Crystal; Space group; Functional; Lattice energy U_L [kJ mol⁻¹]
P₂S₈; P1, triclinic; r²SCAN+D4; 145.3
TaI₄Br; Pmmn, orthorhombic; r²SCAN+rVV10; 84.5